Simulation summary

At the TASK level, BiAs7O12 (P1) (remark: doubtful) shows a hole eff. mass (directional harmonic avg.) of 2.603 m_e.
At the GFN1-xTB (tight binding) level, β-trisilicon tetranitride (-1.6% uniaxial strain along [0001]) shows a hole eff. mass (directional harmonic avg.) of 1.743 m_e, an E_strained − E_unstrained of 3.015 meV atom⁻¹ and a uniaxial tensile stress (negative in compression) of -5.351 GPa.
At the LDA level, Pb2ZnO2Cl2 (C2/m) shows a hole eff. mass (directional harmonic avg.) of 0.944 m_e.
At the PBEsol level, K2Cu2STe (Amm2) shows a hole eff. mass (directional harmonic avg.) of 0.487 m_e.
At the r²SCAN+rVV10 level, ordered Ga0.5Sc0.5N (P-3m1) (remark: doubtful) shows a hole eff. mass (directional harmonic avg.) of 0.911 m_e.
At the rev-vdW-DF2 level, perovskite-type rubidium tantalate (remark: doubtful) shows a hole eff. mass (directional harmonic avg.) of 1.374 m_e.
According to PBEsol+D3(BJ)+SOC, krypton (Kr) (Fm-3m) (+3% biaxial strain in the (111) plane) has a hole eff. mass (directional harmonic avg.) of 2.755 m_e.
According to LDA, ordered Ga0.75Al0.25N (P3m1) (+1.6% uniaxial strain along [0001]) has a hole eff. mass (directional harmonic avg.) of 0.592 m_e.
According to MS0, ordered Ba0.25Ca0.75S (P4/mmm) (remark: doubtful) has a hole eff. mass (directional harmonic avg.) of 0.563 m_e.
At the PBEsol level, LaTlS2 (R-3m) shows a hole eff. mass (directional harmonic avg.) of 0.396 m_e, a VRH shear modulus G of 22.85 GPa, a Young's modulus E in the Hill approximation of 58.78 GPa, a stiffness matrix element C11 of 81.74 GPa and a stiffness matrix element C12 of 28.40 GPa.
At the r²SCAN level, Ba2SrCaS4 (Imma) shows a hole eff. mass (directional harmonic avg.) of 0.585 m_e and an energy difference ΔE with respect to the P2/m ordered configuration of 0.133 meV atom⁻¹.
At the optPBE-vdW level, SnWO5 (C2) shows a hole eff. mass (directional harmonic avg.) of 3.162 m_e.
At the SG4 level, MgLa2SnO6 (R-3) (remark: doubtful) shows a hole eff. mass (directional harmonic avg.) of 1.684 m_e.
When LaCuOSe (P4/nmm) is measured, the hole mass is 1.6 m_e (1.7e+21 carriers per cm³, 298 K, Mg-doped, degenerate p-type, epitaxial film, free-carrier absorption). According to r²SCAN, lanthanum copper oxyselenide (LaCuOSe) (P4/nmm) has a hole eff. mass (directional harmonic avg.) of 0.675 m_e.
According to MN15-L, Cd3MgS2Te2 (Pmm2) (remark: doubtful) has a hole eff. mass (directional harmonic avg.) of 0.352 m_e.
According to GLLB-SC, MgPbP2 (I-42d) (+0.8% uniaxial strain along [001]) has a hole eff. mass (directional harmonic avg.) of 0.247 m_e.